Crystal  Space group  System  Functional  Remark  ω_max(Γ) [cm^-1]
Rh2PdZn3  P4/mmm  +0.5% biaxial strain in the (100) plane  PET-OMat-S (machine-learned potential)  without LO-TO splitting  213